Calculated properties

| compound | symmetry | case | method | remark | result |
|---|---|---|---|---|---|
| α-cristobalite SiO$_2$(101) surface with a single-silanol density of 4.9 nm⁻² | - | reaction O-H* + Si(nPr)Cl3 → O-SiCl3* + C3H8 (first ligand exchange), 1.63 nm² cell | ωB97M-V//r2SCAN+rVV10 with a CCSD(T) cluster correction | r2SCAN+rVV10 missed its lab check on barriers | surface reaction barrier from the adsorbed reactant, E$_{act}$ 2.19 eV; transition state energy with respect to the isolated reactants 1.56 eV; reverse barrier from the adsorbed products 3.22 eV; energetic span of the reaction path, desorption included (largest rise from any state to a later one) 2.19 eV |
| ordered Hf$_{0.5}$Zr$_{0.5}$O$_2$ | Pc, no. 7 | missing oxygen atom (v$_{\mathrm{O}}$), polar orthorhombic phase, Hf and Zr in alternate (001) planes, charge +1, spin 1/2, on the O site with 1 Hf and 2 Zr at a mean 2.11 Å, about C1 symmetry, nucleus: O with 2 Zr at 2.06 to 2.13 Å and 1 Hf at 2.15 Å, 2.13 Å from the atom with the most spin | hybrid DFT (HSE06) | - | integrated p spin density inside the atomic PAW sphere 0.013 electrons |
| m-ZrO$_2$ (110) slab in vacuum (P21/c, 8 cation layers) | - | with 1 NH3 taken up on each face per 39 Å² cell | one-shot HSE06 on r2SCAN+rVV10 orbitals and geometries | not checked against measurements; sensitive to the arrangement of H; the k-mesh can miss a band edge | mean IE of the two faces 5.59 eV; average electron affinity (EA) of the top and bottom surfaces 0.50 eV; calculated energy gap (counting any surface states) 5.09 eV |
| CH$_3$N(CH$_2$)CHO* → CH$_3$NCHO* + CH$_2$* on Cu(111) | - | - | RPBE//rev-vdW-DF2 | not checked against measurements | surface reaction energy ΔE, each adsorbate in its own cell 0.47 eV |
| IGZO | P2/m, no. 10 | gallium-site rhenium (Re$_{\mathrm{Ga}}$), with its cations ordered, net spin 1 μB at charge +3 and 2 μB at charge +2 | DD-r2SCAN | from an extrapolated curve; such barriers missed their lab check, and real ones can be far lower | classical electron trapping barrier from configuration-coordinate potential energy curves, defect charge +3 before capture 0.49 eV; classical hole capture barrier at charge +2 from the configuration coordinate diagram 0.07 eV |
| L12 Pd$_3$La | - | r2SCAN structure | LAK + Boltzmann transport with a constant mean free path | the same calculation in r2SCAN missed its lab check | 295 K ordinary Hall coeff. (low field, − for electrons, + for holes) 1.23 ×10⁻¹⁰ m³/C |
| glassy HfO$_2$ | - | reaction Hf-O + H2O → Hf-OH + H-O of one molecule with one Hf-O bond, at one 2.21 Å bond picked as typical, with the attacked Hf bonded to 6 O, and the leaving O to 4 Hf at angles of 92°, 97° and 121° to the bond | transition-state theory on r2SCAN+rVV10 | not checked against measurements; a learned potential made the glass; other bonds change too; the search is unsure in glasses with a metal; rough, as the saddle's unstable mode wasn't resolved; no tunnelling or back reaction | log10(k/s⁻¹) at 400 °C, with the molecule already next to the bond 10.0; log₁₀ of the pseudo-first-order rate constant per bond in s⁻¹, in equilibrium with gas at 1 bar and 400 °C -5.9; log10(k/s⁻¹) at 900 °C, with the molecule already next to the bond 11.4; log₁₀ of the pseudo-first-order rate constant per bond in s⁻¹, in equilibrium with gas at 1 bar and 900 °C -1.6 |
| gas-phase reaction WOI3 → WI3 + O | - | - | CCSD(T)//PBE0-D3(BJ) | not checked against measurements | ΔH$_r$(T = 298 K) 685.4 kJ/mol |
| amorphous 2:2:1 indium-gallium-zinc oxide | - | O atom (bonded to 1 In, 1 Ga and 2 Zn; 3.88 Å from the defect) at interstitial H (charge +1; as a hydroxyl; nearest metals In at 2.5 Å, In at 2.7 Å, In at 2.7 Å, In at 2.7 Å and Zn at 2.7 Å) | DFT (r2SCAN) | such values missed their lab check; a learned potential made the glass; includes a lasting rearrangement of the glass | ¹⁷O quadrupole coupling C_Q (eQV_zz/h) 3.24 MHz; EFG asymmetry parameter η 0.39 |
| H adatom overlayer on Al/Ni-terminated NiAl(110) | - | 0.94 nm² cell | optB88-vdW//rev-vdW-DF2 | not checked against measurements | adlayer formation energy per adsorbate at 1.1/nm², with gas-phase H$_2$ as the reference state -0.25 eV; adlayer formation energy per adsorbate at 4.3/nm², with gas-phase H$_2$ as the reference state -0.25 eV; adlayer formation energy per adsorbate at 6.4/nm², with gas-phase H$_2$ as the reference state -0.21 eV; adlayer formation energy per adsorbate at 8.5/nm², with gas-phase H$_2$ as the reference state -0.18 eV; adlayer formation energy per adsorbate at 10.7/nm², with gas-phase H$_2$ as the reference state -0.17 eV; adlayer formation energy per adsorbate at 12.8/nm², with gas-phase H$_2$ as the reference state -0.14 eV |
| O interstitial near the amorphous Al$_2$O$_3$/amorphous InGa$_3$Zn$_2$O$_8$ interface | - | 2.9 Å into the amorphous Al2O3 from interface 2, bonded to 4 Al at charge +2, bonded to 3 Al at charge -2 | hybrid DFT (HSE06) | one site in one model; this method missed its lab check | isotropic O-17 hyperfine coupling constant of the atom with the largest spin density, charge state +1 -49.1 MHz |
| solid Cu4(C3F5O2)4 (C3F5O2 has SMILES O=C([O-])C(F)(F)C(F)(F)F) | - | molecular crystal, space group P-1, 2 formula units per primitive cell, an ordered model of a disordered crystal | rev-vdW-DF2 | the crystal's bond lengths may be wrong, to judge by measurements | density 2.658 g/cc; lowest Γ-point optical phonon wavenumber 21 cm^-1 |
| clean (110) surface of tungsten | - | reaction [C5H7O2]* + MoOF4 → F* + [C5H7O2]MoOF3* at a full inhibitor layer of acetylacetone (enol) (bound by Hacac → C5H7O2* + ½ H2; 2.7 per nm²), 1.48 nm² cell | rev-vdW-DF2//r2SCAN+rVV10 | not checked against measurements; an unconfirmed saddle; the adsorbed precursor is ionized, so this holds only at about one per cell | E$_{TS}$ − E$_{IS}$, with the adsorbed state as initial state (IS) 1.01 eV |
| p(2×2) asymmetric-dimer phase of clean Si$_{0.5}$Ge$_{0.5}$(100) | - | O atom (bonded to C, and to Si of the surface) of intact adsorbed acetic acid, coverage 0.82 per nm² | HSE06 ΔSCF on r2SCAN+rVV10 geometries | not checked against measurements; one random arrangement of the alloy; less sure, as electrons probably drifted into a level that the hole pulls down | O 1s core-level shift with respect to C-bound O in gaseous AcOH 0.53 eV |
| the gas-phase reaction Rh(EtCp)(cod) → Rh(EtCp) + cod | - | cod: 1,5-cyclooctadiene | RPBE//PBE0-D3(BJ) | not checked against measurements | ΔH$_r$(T = 298 K) 292.4 kJ/mol |
| O⁺ fragment ion production via e⁻ + SiOI$_2$ → SiI$_2$ + O⁺ + 2e⁻ in the gas phase | - | - | ωB97M-V//ωB97X-D3(BJ) | not checked against measurements | thermodynamic energy threshold E$_{thr}$ at 0 K 19.20 eV |